Calculated properties

compound	symmetry	system	functional	remark	result
Li2AgPb	F-43m	-	PBEsol + Boltzmann transport with electron-phonon scattering	the same calculation in r2SCAN missed its lab check on Hall coefficients for a constant mean free path	295 K ordinary Hall coeff. (low field, − for electrons, + for holes) 2.38 ×10⁻¹⁰ m³/C; lattice-scattering-limited Hall mobility at 295 K 20 cm2/V·s
Rb2Hg7	P-3m1	r2SCAN structure	r²SCAN with spin–orbit coupling + Boltzmann transport with a constant mean free path	the same calculation in r2SCAN missed its lab check	ordinary R_H (B ∥ a, B → 0, 295 K) -4.03 ×10⁻¹⁰ m³/C; R_H (ordinary, B → 0, B ∥ c, T = 295 K, negative if electron-like) 2.39 ×10⁻¹⁰ m³/C; directional mean of the ordinary Hall coefficient for ω_cτ ≪ 1 at 295 K (R_H < 0 for electrons) -1.89 ×10⁻¹⁰ m³/C
C40 TaSi2	P6222	-	r²SCAN + Boltzmann transport with electron-phonon scattering	this method missed its lab check on Hall coefficients for a constant mean free path	ordinary R_H (B ∥ a, B → 0, 295 K) -2.60 ×10⁻¹⁰ m³/C; R_H (ordinary, B → 0, B ∥ c, T = 295 K, negative if electron-like) 4.54 ×10⁻¹⁰ m³/C; directional mean of the ordinary Hall coefficient for ω_cτ ≪ 1 at 295 K (R_H < 0 for electrons) -0.219 ×10⁻¹⁰ m³/C
Ni3S2 (trinickel disulphide)	R32	r2SCAN structure	LAK + Boltzmann transport with a constant relaxation time	the same calculation in r2SCAN missed its lab check on Hall coefficients for a constant mean free path	ordinary R_H (B ∥ a, B → 0, 295 K) -0.754 ×10⁻¹⁰ m³/C; R_H (ordinary, B → 0, B ∥ c, T = 295 K, negative if electron-like) -1.08 ×10⁻¹⁰ m³/C; directional mean of the ordinary Hall coefficient for ω_cτ ≪ 1 at 295 K (R_H < 0 for electrons) -0.862 ×10⁻¹⁰ m³/C
YRh2Ge2	I4/mmm	r2SCAN structure	LAK + Boltzmann transport with a constant mean free path	the same calculation in r2SCAN missed its lab check; a component's sign depends on the scattering that is assumed	ordinary R_H (B ∥ a, B → 0, 295 K) 4.81 ×10⁻¹⁰ m³/C; R_H (ordinary, B → 0, B ∥ c, T = 295 K, negative if electron-like) 0.469 ×10⁻¹⁰ m³/C; directional mean of the ordinary Hall coefficient for ω_cτ ≪ 1 at 295 K (R_H < 0 for electrons) 3.36 ×10⁻¹⁰ m³/C
rock salt yttrium monosulphide	-	-	RPBE + Boltzmann transport with electron-phonon scattering	the same calculation in r2SCAN missed its lab check on Hall coefficients for a constant mean free path	295 K ordinary Hall coeff. (low field, − for electrons, + for holes) -2.45 ×10⁻¹⁰ m³/C; lattice-scattering-limited Hall mobility at 295 K 8.1 cm2/V·s
CsCl-type RhZn	-	r2SCAN structure	PBEsol + Boltzmann transport with a constant relaxation time	the same calculation in r2SCAN missed its lab check on Hall coefficients for a constant mean free path	295 K ordinary Hall coeff. (low field, − for electrons, + for holes) 1.51 ×10⁻¹⁰ m³/C
La2InGe2	P4/mbm	r2SCAN structure	r²SCAN with spin–orbit coupling + Boltzmann transport with a constant mean free path	the same calculation in r2SCAN missed its lab check; the mean Hall coefficient's sign depends on the scattering that is assumed; so anisotropic that a polycrystal's value can lie far from the mean	ordinary R_H (B ∥ a, B → 0, 295 K) -2.01 ×10⁻¹⁰ m³/C; R_H (ordinary, B → 0, B ∥ c, T = 295 K, negative if electron-like) 7.51 ×10⁻¹⁰ m³/C; directional mean of the ordinary Hall coefficient for ω_cτ ≪ 1 at 295 K (R_H < 0 for electrons) 1.17 ×10⁻¹⁰ m³/C
Mg2Ru5B4	Pbam	r2SCAN structure, axes c < a < b	LAK + Boltzmann transport with a constant relaxation time	the same calculation in r2SCAN missed its lab check on Hall coefficients for a constant mean free path; a component's sign depends on the scattering that is assumed; so anisotropic that a polycrystal's value can lie far from the mean	ordinary R_H (B ∥ a, B → 0, 295 K) 4.35 ×10⁻¹⁰ m³/C; normal Hall coefficient at 295 K (low field along b, negative for n-type conduction) 5.16 ×10⁻¹⁰ m³/C; R_H (ordinary, B → 0, B ∥ c, T = 295 K, negative if electron-like) 2.98 ×10⁻¹⁰ m³/C; directional mean of the ordinary Hall coefficient for ω_cτ ≪ 1 at 295 K (R_H < 0 for electrons) 4.16 ×10⁻¹⁰ m³/C
B2 TiRu	Pm-3m	r2SCAN structure	HSE06 + Boltzmann transport with a constant relaxation time	the same calculation in r2SCAN missed its lab check on Hall coefficients for a constant mean free path	295 K ordinary Hall coeff. (low field, − for electrons, + for holes) 7.33 ×10⁻¹⁰ m³/C
LuCu5	F-43m	r2SCAN structure	HSE06 + Boltzmann transport with a constant relaxation time	the same calculation in r2SCAN missed its lab check on Hall coefficients for a constant mean free path	295 K ordinary Hall coeff. (low field, − for electrons, + for holes) 1.92 ×10⁻¹⁰ m³/C
LiPtIn2	Fm-3m	r2SCAN structure	PBEsol + Boltzmann transport with a constant mean free path	the same calculation in r2SCAN missed its lab check	295 K ordinary Hall coeff. (low field, − for electrons, + for holes) 2.69 ×10⁻¹⁰ m³/C
B2 MgTl	Pm-3m	-	r²SCAN + Boltzmann transport with electron-phonon scattering	this method missed its lab check on Hall coefficients for a constant mean free path; may not be converged	295 K ordinary Hall coeff. (low field, − for electrons, + for holes) -0.027 ×10⁻¹⁰ m³/C
La3In4Ge	I4/mcm	r2SCAN structure	LAK + Boltzmann transport with a constant relaxation time	the same calculation in r2SCAN missed its lab check on Hall coefficients for a constant mean free path; the mean Hall coefficient's sign depends on the scattering that is assumed	ordinary R_H (B ∥ a, B → 0, 295 K) -7.27 ×10⁻¹⁰ m³/C; R_H (ordinary, B → 0, B ∥ c, T = 295 K, negative if electron-like) 10.6 ×10⁻¹⁰ m³/C; directional mean of the ordinary Hall coefficient for ω_cτ ≪ 1 at 295 K (R_H < 0 for electrons) -1.30 ×10⁻¹⁰ m³/C
LaPd2Si2	I4/mmm	r2SCAN structure	PBEsol + Boltzmann transport with a constant relaxation time	the same calculation in r2SCAN missed its lab check on Hall coefficients for a constant mean free path	ordinary R_H (B ∥ a, B → 0, 295 K) 1.47 ×10⁻¹⁰ m³/C; R_H (ordinary, B → 0, B ∥ c, T = 295 K, negative if electron-like) -2.24 ×10⁻¹⁰ m³/C; directional mean of the ordinary Hall coefficient for ω_cτ ≪ 1 at 295 K (R_H < 0 for electrons) 0.236 ×10⁻¹⁰ m³/C
Rh5Ga2As	Pbam	r2SCAN structure, axes c < a < b	r²SCAN with spin–orbit coupling + Boltzmann transport with a constant relaxation time	the same calculation in r2SCAN missed its lab check on Hall coefficients for a constant mean free path	ordinary R_H (B ∥ a, B → 0, 295 K) 0.910 ×10⁻¹⁰ m³/C; normal Hall coefficient at 295 K (low field along b, negative for n-type conduction) 2.11 ×10⁻¹⁰ m³/C; R_H (ordinary, B → 0, B ∥ c, T = 295 K, negative if electron-like) 1.51 ×10⁻¹⁰ m³/C; directional mean of the ordinary Hall coefficient for ω_cτ ≪ 1 at 295 K (R_H < 0 for electrons) 1.51 ×10⁻¹⁰ m³/C
TiP (titanium(III) phosphide)	P6_3/mmc	-	r²SCAN + Boltzmann transport with electron-phonon scattering	this method missed its lab check on Hall coefficients for a constant mean free path	ordinary R_H (B ∥ a, B → 0, 295 K) 0.809 ×10⁻¹⁰ m³/C; R_H (ordinary, B → 0, B ∥ c, T = 295 K, negative if electron-like) -2.28 ×10⁻¹⁰ m³/C; directional mean of the ordinary Hall coefficient for ω_cτ ≪ 1 at 295 K (R_H < 0 for electrons) -0.220 ×10⁻¹⁰ m³/C
HfPdSi	Pnma	r2SCAN structure, axes b < a < c	HSE06 + Boltzmann transport with a constant mean free path	the same calculation in r2SCAN missed its lab check; its Fermi surface is small, so slight doping could change this greatly; the mean Hall coefficient's sign depends on the scattering that is assumed	ordinary R_H (B ∥ a, B → 0, 295 K) -12.4 ×10⁻¹⁰ m³/C; normal Hall coefficient at 295 K (low field along b, negative for n-type conduction) 101 ×10⁻¹⁰ m³/C; R_H (ordinary, B → 0, B ∥ c, T = 295 K, negative if electron-like) 62.2 ×10⁻¹⁰ m³/C; directional mean of the ordinary Hall coefficient for ω_cτ ≪ 1 at 295 K (R_H < 0 for electrons) 50.1 ×10⁻¹⁰ m³/C
Li2Ga	Cmcm	r2SCAN structure, axes c < a < b	HSE06 + Boltzmann transport with a constant relaxation time	the same calculation in r2SCAN missed its lab check on Hall coefficients for a constant mean free path; a component's sign depends on the scattering that is assumed	ordinary R_H (B ∥ a, B → 0, 295 K) 1.54 ×10⁻¹⁰ m³/C; normal Hall coefficient at 295 K (low field along b, negative for n-type conduction) 0.347 ×10⁻¹⁰ m³/C; R_H (ordinary, B → 0, B ∥ c, T = 295 K, negative if electron-like) 0.487 ×10⁻¹⁰ m³/C; directional mean of the ordinary Hall coefficient for ω_cτ ≪ 1 at 295 K (R_H < 0 for electrons) 0.790 ×10⁻¹⁰ m³/C
Nb3Ga2	P4/mbm	r2SCAN structure	LAK + Boltzmann transport with a constant relaxation time	the same calculation in r2SCAN missed its lab check on Hall coefficients for a constant mean free path; so anisotropic that a polycrystal's value can lie far from the mean	ordinary R_H (B ∥ a, B → 0, 295 K) 4.04 ×10⁻¹⁰ m³/C; R_H (ordinary, B → 0, B ∥ c, T = 295 K, negative if electron-like) -1.28 ×10⁻¹⁰ m³/C; directional mean of the ordinary Hall coefficient for ω_cτ ≪ 1 at 295 K (R_H < 0 for electrons) 2.27 ×10⁻¹⁰ m³/C
Hg3NbF6	P-31m	r2SCAN structure	HSE06 + Boltzmann transport with a constant mean free path	the same calculation in r2SCAN missed its lab check; without dispersion, so weakly bound layers or chains may lie too far apart; the mean Hall coefficient's sign depends on the scattering that is assumed; may not be converged; so anisotropic that a polycrystal's value can lie far from the mean; numerically unsure, as it hardly conducts in one direction	ordinary R_H (B ∥ a, B → 0, 295 K) -1.73 ×10⁻¹⁰ m³/C; R_H (ordinary, B → 0, B ∥ c, T = 295 K, negative if electron-like) -2.14 ×10⁻¹⁰ m³/C; directional mean of the ordinary Hall coefficient for ω_cτ ≪ 1 at 295 K (R_H < 0 for electrons) -1.87 ×10⁻¹⁰ m³/C
LiCu2Si	Fm-3m	r2SCAN structure	HSE06 + Boltzmann transport with a constant mean free path	the same calculation in r2SCAN missed its lab check	295 K ordinary Hall coeff. (low field, − for electrons, + for holes) 1.63 ×10⁻¹⁰ m³/C
monoclinic NbTe2	C2/m	r2SCAN structure, axes b < c < a	LAK + Boltzmann transport with a constant mean free path	the same calculation in r2SCAN missed its lab check; without dispersion, so weakly bound layers or chains may lie too far apart; so anisotropic that a polycrystal's value can lie far from the mean	directional mean of the ordinary Hall coefficient for ω_cτ ≪ 1 at 295 K (R_H < 0 for electrons) 0.729 ×10⁻¹⁰ m³/C
LaNi	Cmcm	axes a < c < b	PBEsol + Boltzmann transport with electron-phonon scattering	the same calculation in r2SCAN missed its lab check on Hall coefficients for a constant mean free path; so anisotropic that a polycrystal's value can lie far from the mean	ordinary R_H (B ∥ a, B → 0, 295 K) -1.63 ×10⁻¹⁰ m³/C; normal Hall coefficient at 295 K (low field along b, negative for n-type conduction) 0.683 ×10⁻¹⁰ m³/C; R_H (ordinary, B → 0, B ∥ c, T = 295 K, negative if electron-like) -0.439 ×10⁻¹⁰ m³/C; directional mean of the ordinary Hall coefficient for ω_cτ ≪ 1 at 295 K (R_H < 0 for electrons) -0.462 ×10⁻¹⁰ m³/C; Hall mobility μ_H limited by electron-phonon scattering (T = 295 K, from orientationally averaged quantities) 1.4 cm2/V·s